Simulation summary

half-Heusler TiNiSi, (110)-oriented surface, 3.9 Å thick layer by DFT (PBE) → mean distance to the nearest neighbour 2.283 Å, distance between the film's outermost nuclei 1.952 Å, shortest distance between two atoms 2.232 Å
rock salt silver(I) chloride (Fm3̄m, cubic), (001)-oriented surface, 16.9 Å thick layer by r2SCAN meta-GGA → ionization potential 5.75 eV [expt.: AgCl (Fm-3m): ionisation energy = 7.55 eV (UPS)]
wollastonite-1A (calcium metasilicate), point defect Ga_{Si} (site 2 of 3), sublattice concentration 1/6 by DFT (PBEsol) → substitution energy 5.89 eV
TaAlB₄ (Pmmm, orthorhombic), point defect Pb_{Al}, sublattice concentration 1/4 by MACE-MPA-0 (machine-learned potential) → substitution energy 4.13 eV
CoAl2O4 (Fd-3m), Mn substituting for Co, 1 in 4 by vdW-DF (remark: doubtful: it includes the strain energy of another functional's geometry) → substitution energy -1.62 eV
hexagonal close-packed zirconium, (112̄0)-oriented surface, 4.8 Å thick layer by PET-OMAD-S (machine-learned potential) → surface energy 1.66 J/m2 [expt.: Zr (α (hcp), P63/mmc): mean surface energy = 1.9 J/m²]
C54 titanium disilicide (Fddd, orthorhombic), (100)-oriented surface, 4.8 Å thick layer by DFT (PBEsol) → surface energy 2.21 J/m2
wurtzite AlN (P63mc), (10-10) surface, 5.4 Å film by PW91 → electron affinity 3.22 eV [expt.: AlN (wurtzite, P63mc): electron affinity = 1.9 eV (298 K)]
InGaAl₂N₄ (Cm, monoclinic) by PET-OMAD-S+D3(BJ) (machine-learned potential) → volume 11.7 Å³/atom
RuNi (R-3m), neutral Ni-on-Ru antisite, 32-atom cell by rSCAN → density of states within about 0.4 eV of the Fermi level 1.374 states/eV per atom
Co₂Cu (C2/m, monoclinic), (001)-oriented surface, 11.3 Å thick layer by DFT (PBE) → work function 4.47 eV
rhombohedral Sb (R-3m), (0001) surface, 7.4 Å film by PET-OMAD-S (machine-learned potential) → surface energy 0.26 J/m2
Pb₃S₂Se (P1̄, triclinic), point defect Se_{S}⁰ (site 3 of 3), 36-atom supercell, referenced to the pure elements by DFT-LDA (remark: doubtful: it includes the strain energy of another functional's geometry) → formation energy 0.06 eV
PtPdGe2 (Pmn21) by r2SCAN meta-GGA (remark: doubtful: it includes the strain energy of another functional's geometry) → formation energy -0.46 eV/atom
Y3BiCl12 (Im-3m) by r2SCAN meta-GGA → electron effective mass 0.52 m_e
Ti₃Co₃Ge₂Si (P3, trigonal) by rev-vdW-DF2 → density of states within about 0.4 eV of the Fermi level 0.749 states/eV per atom
In₂SeS (R3m, rhombohedral), isolated sheet, number of layers: 4 by DFT-LDA (remark: doubtful) → electron affinity 4.94 eV
InAlN₂ (R3m, rhombohedral), (112̄0)-oriented surface, 8.3 Å thick layer by DFT (PBE) → electron affinity 4.35 eV
SrLa (P6̄m2, hexagonal), (112̄0)-oriented surface, 5.8 Å thick layer by DFT (PBEsol) → work function 2.64 eV
ScInAl2O6 (Cm) by MACE-MPA-0+D3(BJ) (machine-learned potential) → volume 11.6 Å³/atom
CoRu₇Ge₄Si₄ (P1, triclinic), dopants on nearby sites by PET-OMat-S+D3(BJ) (machine-learned potential) → interaction energy of the pair (negative for attraction) -0.059 eV
Ga₃AlP₃As (R3m, rhombohedral), (112̄0)-oriented surface, 7.8 Å thick layer by SCAN (remark: doubtful: it includes the strain energy of another functional's geometry) → surface energy 0.88 J/m2
GeTe, (11-20) film, about 13 Å thick, with Pb for the outermost Ge by PBE0@PBE → electron affinity 3.28 eV
AgCuS₂ (P2₁/c, monoclinic) by DFT (PBE) → formation energy -0.06 eV/atom